* defect chalcopyrite Al2HgSe4, F on the Se site, growth conditions giving the lowest defect formation energy: r2SCAN with HSE06 band edges formation energy with the Fermi level at midgap 1.00 eV